{"compound": "zinc-blende AlAs", "space_group": "F-43m", "system": "interstitial H, charge +1, Cs but nearly C3v symmetry, local vibrational mode: the highest of 6, mainly a stretch of As-H", "method": "r²SCAN", "mode kinetic energy fraction on the defect H": 0.99, "tilt of the defect H atom's oscillation direction away from ⟨111⟩ [deg]": 1}